Calculated properties

Calculations on intermetallic FeNi8Ga3 in #123 with r²SCAN yield a compression modulus of 197 GPa.
With r²SCAN, we obtain for intermetallic Ni3Cu2Ga5 in #123 a compression modulus of 152 GPa.
With r²SCAN, we obtain for TlLaCu6Al8O24 in #200 a compression modulus of 228 GPa.
Calculations on intermetallic VCrCo2 in #225 with r²SCAN yield a compression modulus of 201 GPa.
Calculations on CaTiTeO6 in #149 with r2SCAN+rVV10 yield a compression modulus of 116 GPa.
With r²SCAN, we obtain for intermetallic FeIrSn in #216 a compression modulus of 155 GPa.
With r²SCAN, we obtain for BaSr3B8S16 in P222 a compression modulus of 47 GPa.
With r²SCAN, we obtain for Y3InAs2Te2 in #166 a compression modulus of 45 GPa.
With r²SCAN, we obtain for hafnium titanium carbide (Hf3TiC4) in #166 a compression modulus of 246 GPa.
Calculations on AgBe6Au11O24 in Cm with r2SCAN+rVV10 yield a compression modulus of 120 GPa.
Calculations on intermetallic ThNi7 in #164 with r²SCAN yield a compression modulus of 176 GPa.
Calculations on LiGdMg2Mo6O16 in #156 with r2SCAN+U yield a compression modulus of 125 GPa.
Calculations on intermetallic NaHf2Be3 in #166 with r²SCAN yield a compression modulus of 39 GPa.
Calculations on GdCd11O7NS4 in P1 with r²SCAN yield a compression modulus of 85 GPa.
Calculations on Ba2Ac3AsS4 in #139 with r²SCAN yield a compression modulus of 60 GPa.
With r²SCAN, we obtain for intermetallic Co2Zn3 in #213 a compression modulus of 142 GPa.
With r2SCAN+rVV10, we obtain for HfGa7Sb8 in F-43m a compression modulus of 52 GPa.
Calculations on CuGa3P2S2 in #115 with r²SCAN yield a compression modulus of 86 GPa.
Calculations on Cd2SiS4 in #82 with r2SCAN+rVV10 yield a compression modulus of 42 GPa.
With r²SCAN, we obtain for CaAl2SiO6 in #14 a compression modulus of 146 GPa.
With r²SCAN, we obtain for Ca5Y2O8 in C2/m a compression modulus of 108 GPa.
Calculations on RbAsSe2 in P21/c with r²SCAN yield a compression modulus of 14 GPa.
With r²SCAN, we obtain for Ti2CN in I41/amd a compression modulus of 281 GPa.
Calculations on GdFeSc30Te16Se32 in #25 with r2SCAN+rVV10 yield a compression modulus of 48 GPa.